First-principles data

Within HSE06 hybrid DFT, an O vacancy with added Cl near the interface of amorphous SiO2 on β-Ga2O3(-201) (distance into β-Ga2O3 from interface 1: 1.0 Å) (remark: one site in one model) is found to have a net spin moment (charge state +1) of 0.00 μB, a length of the Cl atom's shortest bond, to Ga (charge state +1) of 2.264 Å and an intrinsic atomic orbital (IAO) charge of the Cl atom (charge state +1) of -0.02 e.
Within HSE06 hybrid DFT, O-site C with added H close to the a-Al2O3/a-InGaZn4O7 interface (6.6 Å from interface 1 on the amorphous InGaZn4O7 side) (remark: one site in one model) is found to have a net spin moment (charge state +3) of 0.00 μB.
interstitial O near the a-HfO2/a-In2O3 interface (distance to interface 1 = 1.4 Å, in a-In2O3, local coordination 2 In + 1 O at q = +2, 4 In at q = -2) was studied in HSE06 hybrid DFT (remark: one site in one model), where its net spin moment (charge state -2) equals 0.00 μB, its length of the O atom's shortest bond, to In (charge state -2) equals 2.098 Å and its intrinsic atomic orbital (IAO) charge of the O atom (charge state -2) equals -0.82 e.
a single Br atom on a freestanding 1H-MoS2 monolayer with one S vacancy in the top surface (permeation TS) was studied in RPBE-D3(0) on r2SCAN+rVV10 geometries (remark: bonds of the sheet break open), where its net spin moment equals 1 μB.
interstitial H near the Al2SiO5/GaN(0001) interface (GaN side of interface 1 ((0001) Ga face, adjoining Al2SiO5), distance 3.9 Å, bonded neighbors 1 N for charge +1 and 3 Ga for charge -1) was studied in HSE06 hybrid DFT (remark: one site in one model; the H stays a proton, with its electrons on the stack's own atoms), where its net spin moment (charge state 0) equals 1 μB, its length of the H atom's shortest bond, to N (charge state 0) equals 1.038 Å, its intrinsic atomic orbital (IAO) charge of the H atom (charge state 0) equals 0.21 e and its largest Hirshfeld spin of one atom, on Ga (charge state 0) equals 0.30 μB.
C on O's site with added H near the interface of amorphous HfO2 on amorphous In3GaZn2O8 (0.5 Å into the amorphous In3GaZn2O8 from interface 1) was studied in HSE06 hybrid DFT (remark: one site in one model), where its net spin moment (charge state -1) equals 0.00 μB.
Sb_Se defect in a free-standing GaSe monolayer was studied in HSE06 hybrid DFT (remark: such sites, shapes and spins missed their lab check), where its net spin moment (charge -1) equals 0.0 μB, its distance from the Sb atom to its nearest neighbour, Ga (charge -1) equals 2.60 Å and its Bader charge of the Sb atom (charge -1) equals -0.30 e.
Within HSE06 hybrid DFT, interstitially incorporated C close to where the Al2O3 film meets the 4H-SiC(0001) substrate (1.1 Å from the Si-face 4H-SiC (0001) interface (interface 1) into the amorphous Al2O3, (1 Al + 2 O) bonded at q = +2, (3 Al + 1 O) bonded at q = -2) (remark: one site in one model; the defect moves or rebonds away from this site; its depth differs with its charge) is found to have a net spin moment (charge state -2) of 0.00 μB, a length of the C atom's shortest bond, to O (charge state -2) of 1.505 Å and an intrinsic atomic orbital (IAO) charge of the C atom (charge state -2) of -0.78 e.
an O vacancy near the interface of Al2O3 on As-terminated In0.5Ga0.5As(001) (1.3 Å into the amorphous Al2O3 from interface 2, the lower As-terminated (001) face of In0.5Ga0.5As against Al2O3, at a site bonded to 3 Al) was studied in HSE06 hybrid DFT (remark: one site in one model), where its net spin moment (charge state 0) equals 0.00 μB and its shortest distance across the vacancy, Al-Al (charge state 0) equals 2.96 Å.
Within HSE06 hybrid DFT, interstitial N near the a-HfO2/a-InGaZn4O7 interface (0.6 Å into the amorphous HfO2 from interface 2, bonded to 3 O at charge +5, bonded to 1 Hf + 1 In + 1 O + 1 Zn at charge -1) (remark: one site in one model; its depth differs with its charge) is found to have a net spin moment (charge state +2) of 1 μB, a length of the N atom's shortest bond, to O (charge state +2) of 1.325 Å, an intrinsic atomic orbital (IAO) charge of the N atom (charge state +2) of -0.02 e and a largest Hirshfeld spin of one atom, on N (charge state +2) of 0.56 μB.
nitrogen on the oxygen site near the interface of a-HfO2 on a-InGa3Zn2O8 (mixed Ga/Hf coordination (2 Ga, 1 Hf), 1.5 Å inside a-InGa3Zn2O8 from interface 1) was studied in HSE06 hybrid DFT (remark: one site in one model), where its net spin moment (charge state -1) equals 0.00 μB, its length of the N atom's shortest bond, to Ga (charge state -1) equals 1.854 Å and its intrinsic atomic orbital (IAO) charge of the N atom (charge state -1) equals -1.07 e.
Within HSE06 hybrid DFT, N replacing O near the interface between an Al2O3 overlayer and Al0.25Ga0.75N(0001) (4.7 Å deep in a-Al2O3 on Ga-face Al0.25Ga0.75N (0001), interface 1, 3 Al neighbours) (remark: one site in one model) is found to have a net spin moment (charge state +3) of 0.00 μB, a length of the N atom's shortest bond, to O (charge state +3) of 1.212 Å and an intrinsic atomic orbital (IAO) charge of the N atom (charge state +3) of -0.11 e.
Within HSE06-D3(BJ) on r2SCAN+rVV10 geometries, a single Se atom on suspended graphene containing a Stone–Wales defect (where it comes down on the surface) (remark: bonds of the sheet break open; new bonds form within the sheet; the atom heals the defect) is found to have a net spin moment of 2 μB.
the F-decorated V_O near the interface between HfO2 and GaN(0001) (amorphous HfO2 on GaN(0001) (Ga face), interface no. 1, 0.8 Å from the interface into the HfO2) was studied in HSE06 hybrid DFT (remark: one site in one model), where its net spin moment (charge state +1) equals 0.00 μB, its length of the F atom's shortest bond, to Ga (charge state +1) equals 1.916 Å and its intrinsic atomic orbital (IAO) charge of the F atom (charge state +1) equals -0.47 e.
a Ge vacancy near the SiO2/Si0.5Ge0.5(001) interface (Si0.5Ge0.5 strained to Si) (2.0 Å into Si0.5Ge0.5 from interface 2, local environment 1 Ge + 3 Si) was studied in HSE06 hybrid DFT (remark: one site in one model; the defect moves or rebonds away from this site; its rebonding leaves an atom further out short of a bond), where its net spin moment (charge state -3) equals 1 μB, its shortest distance across the vacancy, Si-Ge (charge state -3) equals 2.37 Å and its largest Hirshfeld spin of one atom, on Si (charge state -3) equals 0.20 μB.
Within HSE06 hybrid DFT, a Si vacancy near the pseudomorphic Si/Si0.75Ge0.25(001) interface (in Si0.75Ge0.25, 2.1 Å from interface 1, bonded to 4 Si atoms) (remark: one site in one model) is found to have a net spin moment (charge state -2) of 0.00 μB and a shortest distance across the vacancy, Si-Si (charge state -2) of 2.58 Å.
interstitial H near the interface of nitrided SiO2 on Si(110) (0.5 Å inside a-SiO2 from interface 1, coordinated by 1 N (q = +1) or 1 Si (q = -1)) was studied in HSE06 hybrid DFT (remark: one site in one model; the H stays a proton, with its electrons on the stack's own atoms), where its net spin moment (charge state 0) equals 1 μB, its length of the H atom's shortest bond, to N (charge state 0) equals 1.013 Å, its intrinsic atomic orbital (IAO) charge of the H atom (charge state 0) equals 0.31 e and its largest Hirshfeld spin of one atom, on Si (charge state 0) equals 0.38 μB.
interstitial H near the interface of Si3N4 on Si(111) (0.9 Å into the amorphous Si3N4 from interface 1, bonded to 1 N at charge +1, bonded to 1 N at charge -1) was studied in HSE06 hybrid DFT (remark: one site in one model), where its net spin moment (charge state +1) equals 0.00 μB, its length of the H atom's shortest bond, to N (charge state +1) equals 1.007 Å and its intrinsic atomic orbital (IAO) charge of the H atom (charge state +1) equals 0.30 e.
Within HSE06 hybrid DFT, interstitial oxygen near the HfSiO4/Si(001) heterointerface (7.1 Å into the amorphous HfSiO4 from interface 2, the lower (001) face of Si against HfSiO4, bonded to 1 Hf + 1 O at charge 0, bonded to 1 Hf + 1 Si at charge -2) (remark: one site in one model) is found to have a net spin moment (charge state 0) of 0.00 μB, a length of the O atom's shortest bond, to O (charge state 0) of 1.459 Å and an intrinsic atomic orbital (IAO) charge of the O atom (charge state 0) of -0.42 e.
lanthanum in place of silicon close to where SiO2 meets the polar surfaces of the 4H polytype of SiC (in 4H-SiC, 0.9 Å from C-face SiO2/4H-SiC(000-1) interface 2, site coordinated by 4 C) was studied in HSE06 hybrid DFT (remark: one site in one model; its depth differs with its charge), where its net spin moment (charge state -3) equals 0.00 μB, its length of the La atom's shortest bond, to O (charge state -3) equals 2.103 Å and its intrinsic atomic orbital (IAO) charge of the La atom (charge state -3) equals 1.22 e.
Within HSE06 hybrid DFT, V_In close to the interface of Al2O3 and In-terminated InP(001) (3.5 Å deep in InP, measured from interface 1 (upper cation-terminated (001) face of InP against Al2O3), 4 P neighbours) (remark: one site in one model) is found to have a net spin moment (charge state -3) of 0.00 μB and a shortest distance across the vacancy, P-P (charge state -3) of 3.70 Å.
Within HSE06 hybrid DFT, a near-interface V_Ga for SiO2 on polar-face GaN (3.9 Å deep in GaN from interface 2, the N-polar (000-1) face of GaN in contact with SiO2, 4-fold N coordinated) (remark: one site in one model; the defect moves or rebonds away from this site) is found to have a net spin moment (charge state +1) of 0.00 μB and a shortest distance across the vacancy, N-N (charge state +1) of 1.12 Å.
Within HSE06 hybrid DFT, tin on the gallium site near the interface of a-Al2O3 on a-InGaZnO4 (site in the amorphous InGaZnO4 film, 2.5 Å off interface 2, CN = 4 (O)) (remark: one site in one model) is found to have a net spin moment (charge state +1) of 0.00 μB, a length of the Sn atom's shortest bond, to O (charge state +1) of 1.923 Å and an intrinsic atomic orbital (IAO) charge of the Sn atom (charge state +1) of 1.67 e.
Within rev-vdW-DF2 on r2SCAN+rVV10 geometries, one N atom on free-standing graphene with a divacancy whose 4 rim atoms each carry one H (where it comes down on the surface) (remark: an electronic state is unsure) is found to have a net spin moment of 0.93 μB, a size of the largest atomic moment that opposes the main one (in its PAW sphere) of 0.11 μB and a size of the largest atomic moment (in its PAW sphere) of 0.40 μB.